Calculated properties

r²SCAN predicts that LaHfTa3O11 [C2] has a mean Bader charge (La) of 2.25 e, a mean Bader charge (Hf) of 2.75 e, a mean Bader charge (Ta) of 3.06 e and a mean Bader charge (O) of -1.29 e. r²SCAN gives Al7Ni5Y [Imm2, orthorhombic] a mean Bader charge (Y) of 1.57 e, a mean Bader charge (Ni) of -1.88 e and a mean Bader charge (Al) of 1.12 e. r2SCAN+rVV10 predicts that Cl8Cs3K4Rb [R-3m, rhombohedral] has a mean Bader charge (Cs) of 0.84 e, a mean Bader charge (Rb) of 0.86 e, a mean Bader charge (K) of 0.86 e and a mean Bader charge (Cl) of -0.85 e. r²SCAN gives IrSe5Y6 [C2/m, monoclinic] a mean Bader charge (Y) of 1.75 e, a mean Bader charge (Ir) of -2.95 e and a mean Bader charge (Se) of -1.51 e. r2SCAN+U gives AgCl6NpRb [P-31c, trigonal] a mean Bader charge (Rb) of 0.90 e, a mean Bader charge (Ag) of 0.64 e, a mean Bader charge (Np) of 2.37 e and a mean Bader charge (Cl) of -0.65 e. r²SCAN predicts that Sc5Pd6Al [Immm] has a mean Bader charge (Sc) of 1.61 e, a mean Bader charge (Pd) of -1.54 e and a mean Bader charge (Al) of 1.19 e. r²SCAN predicts that As4Ni6Y [P-6m2, hexagonal] has a mean Bader charge (Y) of 1.70 e, a mean Bader charge (Ni) of 0.06 e and a mean Bader charge (As) of -0.52 e. r2SCAN+U+rVV10 gives AgBr5MnTl [C2/c, monoclinic] a mean Bader charge (Tl) of 0.73 e, a mean Bader charge (Ag) of 0.58 e, a mean Bader charge (Mn) of 1.39 e and a mean Bader charge (Br) of -0.54 e.